First-principles data

formula  space group  case  method  result
tetragonal Au1 Ti3  P4/mmm, no. 123  +2% biaxial strain in the (001) plane, other dimensions held  PBEsol+DMFT  largest paramagnetic-state d-shell local moment at long times 0.221 μ_B; highest instantaneous on-site magnetic moment of the d electrons 1.690 μ_B; quasiparticle mass enhancement 1.233
Ti4Fe  I4/m  at 6 GPa  PBEsol+DMFT  largest paramagnetic-state d-shell local moment at long times 0.166 μ_B; highest instantaneous on-site magnetic moment of the d electrons 1.662 μ_B; quasiparticle mass enhancement 1.199
orthorhombic Ge2 Ir3 Mn3 Mo3 Si1  Imm2, no. 44  -  PBEsol+DMFT  largest paramagnetic-state d-shell local moment at long times 2.791 μ_B; highest instantaneous on-site magnetic moment of the d electrons 3.110 μ_B
tetragonal Mn3 Ti2 Y1  P4/mmm, no. 123  -  PBEsol+DMFT  largest paramagnetic-state d-shell local moment at long times 1.297 μ_B; highest instantaneous on-site magnetic moment of the d electrons 2.330 μ_B; quasiparticle mass enhancement 2.141
tetragonal Al4 Co5 Si1  P4/mmm, no. 123  -  PBEsol+DMFT  largest paramagnetic-state d-shell local moment at long times 0.245 μ_B; highest instantaneous on-site magnetic moment of the d electrons 1.325 μ_B; quasiparticle mass enhancement 1.452
2H-NbSe2  P63/mmc  +4.5% biaxial strain in the (0001) plane, other dimensions held  PBEsol+DMFT  largest paramagnetic-state d-shell local moment at long times 0.371 μ_B; highest instantaneous on-site magnetic moment of the d electrons 1.723 μ_B; quasiparticle mass enhancement 1.278
rhombohedral Ca2 Rh3 Zn1  R-3m, no. 166  -  PBEsol+DMFT  largest paramagnetic-state d-shell local moment at long times 0.109 μ_B; highest instantaneous on-site magnetic moment of the d electrons 1.086 μ_B; quasiparticle mass enhancement 1.210
Heusler Co₂MnGa  Fm-3m, no. 225  -  PBEsol+DMFT  largest paramagnetic-state d-shell local moment at long times 3.294 μ_B; highest instantaneous on-site magnetic moment of the d electrons 3.505 μ_B
orthorhombic Mo1 Nb2 Ti1  Cmm2, no. 35  -  PBEsol+DMFT  largest paramagnetic-state d-shell local moment at long times 0.225 μ_B; highest instantaneous on-site magnetic moment of the d electrons 1.756 μ_B; quasiparticle mass enhancement 1.154
tetragonal Ag1 Lu2 Pd1  P4/mmm, no. 123  on the lattice of Y2PdAg  PBEsol+DMFT  largest paramagnetic-state d-shell local moment at long times 0.022 μ_B; highest instantaneous on-site magnetic moment of the d electrons 0.763 μ_B; quasiparticle mass enhancement 1.004
ZrPdCuSn  F-43m  -  PBEsol+DMFT  largest paramagnetic-state d-shell local moment at long times 0.011 μ_B; highest instantaneous on-site magnetic moment of the d electrons 0.738 μ_B; quasiparticle mass enhancement 1.005
orthorhombic Ru3 V5  Cmmm, no. 65  -  PBEsol+DMFT  largest paramagnetic-state d-shell local moment at long times 0.190 μ_B; highest instantaneous on-site magnetic moment of the d electrons 1.856 μ_B; quasiparticle mass enhancement 1.255
cubic Al2 Co1 Cu1  Fm-3m, no. 225  -  PBEsol+DMFT  largest paramagnetic-state d-shell local moment at long times 0.223 μ_B; highest instantaneous on-site magnetic moment of the d electrons 1.312 μ_B; quasiparticle mass enhancement 1.346
monoclinic Li1 Lu2 O6 Ru1  P2₁/c, no. 14  -0.8% uniaxial strain along [010]  PBEsol+DMFT  largest paramagnetic-state d-shell local moment at long times 2.328 μ_B; highest instantaneous on-site magnetic moment of the d electrons 2.647 μ_B
trigonal Co2 P2 Zr1  P-3m1, no. 164  at 1.5 GPa  PBEsol+DMFT  largest paramagnetic-state d-shell local moment at long times 0.152 μ_B; highest instantaneous on-site magnetic moment of the d electrons 1.381 μ_B; quasiparticle mass enhancement 1.225
tetragonal Ru1 Ta2  P4/mmm, no. 123  -  PBEsol+DMFT  largest paramagnetic-state d-shell local moment at long times 0.115 μ_B; highest instantaneous on-site magnetic moment of the d electrons 1.508 μ_B; quasiparticle mass enhancement 1.082
orthorhombic Fe1 Mg1 O4  Pnc2, no. 30  -  PBEsol+DMFT  largest paramagnetic-state d-shell local moment at long times 2.029 μ_B; highest instantaneous on-site magnetic moment of the d electrons 2.549 μ_B
RuPtGa2  Fm-3m  -  PBEsol+DMFT  largest paramagnetic-state d-shell local moment at long times 0.118 μ_B; highest instantaneous on-site magnetic moment of the d electrons 1.432 μ_B; quasiparticle mass enhancement 1.117
2H-molybdenum ditelluride  -  -1% uniaxial strain along [0001]  PBEsol+DMFT  largest paramagnetic-state d-shell local moment at long times 0.043 μ_B; highest instantaneous on-site magnetic moment of the d electrons 1.787 μ_B
ZrV2O  Cmmm  -  PBEsol+DMFT  largest paramagnetic-state d-shell local moment at long times 0.428 μ_B; highest instantaneous on-site magnetic moment of the d electrons 1.924 μ_B; quasiparticle mass enhancement 1.410
orthorhombic Al6 Fe1 Mn3  Amm2, no. 38  -  PBEsol+DMFT  largest paramagnetic-state d-shell local moment at long times 1.566 μ_B; highest instantaneous on-site magnetic moment of the d electrons 2.338 μ_B; quasiparticle mass enhancement 2.709
1T-titanium diselenide  -  +3.6% uniaxial strain along [11-20], other dimensions held  PBEsol+DMFT  largest paramagnetic-state d-shell local moment at long times 0.052 μ_B; highest instantaneous on-site magnetic moment of the d electrons 1.460 μ_B; quasiparticle mass enhancement 1.098
TaMoIr2  Cmmm  -  PBEsol+DMFT  largest paramagnetic-state d-shell local moment at long times 0.125 μ_B; highest instantaneous on-site magnetic moment of the d electrons 1.756 μ_B; quasiparticle mass enhancement 1.047
orthorhombic B4 Ti1 Y1  Pmmm, no. 47  -  PBEsol+DMFT  largest paramagnetic-state d-shell local moment at long times 0.094 μ_B; highest instantaneous on-site magnetic moment of the d electrons 1.534 μ_B; quasiparticle mass enhancement 1.064